First-principles data

formula & symmetry & method & remark & E_form [eV/atom] \\
\hline
SrPS4 & P-1 & r2SCAN+rVV10 & - & -1.14 \\
Ga2GeTe & I-42d & LDA & doubtful: it includes the strain energy of another functional's geometry & -0.15 \\
Au1 Pd6 Sb2 & C2/m & GGA-PBEsol & - & -0.34 \\
RhNi3 & P63/mmc & SevenNet-l3i5 (machine-learned potential) & - & 0.03 \\
Cs2 La2 S1 Se3 & P3m1 & r²SCAN & - & -2.12 \\
As12 Ru4 Y1 & Im-3 & SevenNet-l3i5 (machine-learned potential) & - & -0.44 \\
Cu4Zn2SiGeS8 & C2 & r²SCAN & doubtful: it includes the strain energy of another functional's geometry & -0.64 \\
Mo1 Ni2 Si2 & P4/mbm & GGA-PBEsol & - & -0.52 \\